We ran r2SCAN+U on Pb$_2$VF$_8$ in C2/m and found that its ΔE$_f$ is -2.81 eV per atom.

When La$_2$Y$_9$Sc in P4/mmm is calculated with r2SCAN, the ΔE$_f$ is 0.05 eV per atom.

When La$_4$RhAg$_2$In in R$\bar{3}$m is calculated with r2SCAN, the ΔE$_f$ is -0.50 eV per atom.

When SrWON2 in P21/c is calculated with r2SCAN, the ΔE$_f$ is -1.59 eV per atom.

When Y$_2$ScAuN in P4/mmm is calculated with r2SCAN, the ΔE$_f$ is -1.20 eV per atom.

We ran r2SCAN+U on CsGaNpBr$_6$ in P312 and found that its ΔE$_f$ is -1.51 eV per atom.

We ran r2SCAN+rVV10 on C4H8N6 in P21/c and found that its ΔE$_f$ is 0.02 eV per atom.

We ran r2SCAN on Na3YbTa4O12 in Pm and found that its ΔE$_f$ is -2.97 eV per atom.